DFT results

With hybrid DFT (HSE06), we obtain for LiCu5Be(BF4)F12 (space group No. 2) a calculated energy gap of 4.59 eV. Calculations on BiPaO4 (space group No. 141) with DD-r2SCANH with spin-orbit coupling yield a calculated energy gap of 3.51 eV. With hybrid DFT (HSE06), we obtain for Li3AgCr2O8 (space group P-1) a calculated energy gap of 2.57 eV. With hybrid DFT (HSE06), we obtain for ZrCuSiAs-type LaMnAsO (space group P4/nmm) a calculated energy gap of 1.74 eV. When it is measured, the band gap is 1.0 eV (approximate).